## one Cl atom replacing one O atom in a-InGaZnO4 at a reduced density of 5.24 g/cm³
HSE06 (relaxed in HSE06) results
remark: a learned potential made the glass; not checked against measurements; some of its traps are shallow in r2SCAN, and may ionise in a larger cell
site-to-site variation (standard deviation) of the +1/-1 defect level: 0.22 eV